First-principles data

## CaO$_{6}$V$_{4}$ (P2$_{1}$/m)
r²SCAN+U results
surface V_O formation energy: 4.92 eV